Calculated properties

| Compound | System | Functional | Remark | Stable charge state q for all Fermi levels in the 4H-SiC gap [e] |
|---|---|---|---|---|
| Si dangling bond (backed by three C) with added NH2 near the interface of nitrided SiO2 on the polar faces of 4H-SiC | 0.7 Å into 4H-SiC from interface 1, Si face (0001) of 4H-SiC against nitrided SiO2 | HSE06 hybrid DFT | one site in one model; shallow levels aren't counted; a lower structure may be missing; its depth differs with its charge | 0.00 |